DFT results

We ran PET-OMat-S (machine-learned potential) on tetragonal BeCu2GeTe4 [I-4] and found that its bulk modulus B_0 is 51 GPa.
When tetragonal CdCuOS [P4/nmm] is calculated with r2SCAN, the atomic volume is 16.2 Å^3/atom.
We ran LDA on orthorhombic CuSn3O4 [Amm2] and found that its electronic density of states near the Fermi level (within about 0.2 eV) is 0.265 states/eV per atom.
When NbMo2 [Cmcm] is calculated with r2SCAN, the lowest Γ-point phonon frequency excluding acoustic modes (imaginary reported as negative) is 139.9 cm-1.